According to DFT-r2SCAN, a Ga atom (with a share of the trapped electrons; neighbours O at 1.87, 1.87 and 1.88 Å; nearest metal Ga at 2.36 Å; 4.85 Å from the defect) at an O vacancy holding one H (charge -1; as H on metal; the missing O was bonded to 3 Ga; nearest metals Ga at 1.6 Å, Ga at 1.9 Å, Ga at 2.4 Å, Ga at 3.2 Å and Ga at 3.5 Å) in amorphous Ga<sub>2</sub>O<sub>3</sub> (a-Ga<sub>2</sub>O<sub>3</sub>) (remark: not checked against measurements; a learned potential made the glass; metals trap two of the electrons, and in HSE06 such forms are almost never as stable as charge +1; without the cell's charged background, about 0.2 eV higher per unit of positive charge; with the core hole its sign may differ) has an initial-state Ga 1s binding-energy shift (relative to its element's mean in the defect-free film) of -0.26 eV and an initial-state Ga 1s binding-energy shift (relative to the same atom without the defect) of 0.07 eV.

At the DFT-r2SCAN level, a Ga atom (with a share of the trapped electrons; neighbours O at 1.92, 1.99, 2.06 and 2.16 Å; nearest metal Ga at 2.56 Å; 1.7 Å from the defect) at an O vacancy (charge 0; the missing O was bonded to 1 In and 2 Ga; nearest metals Ga at 1.7 Å, Ga at 1.7 Å, In at 2.5 Å, In at 2.9 Å and Ga at 3.2 Å) in In-Ga-O in the amorphous phase (In:Ga at. ratio 1:1) (remark: not checked against measurements; a learned potential made the glass; with the core hole its sign may differ) shows an initial-state Ga 1s binding-energy shift (relative to its element's mean in the defect-free film) of 0.13 eV and an initial-state Ga 1s binding-energy shift (relative to the same atom without the defect) of 0.10 eV.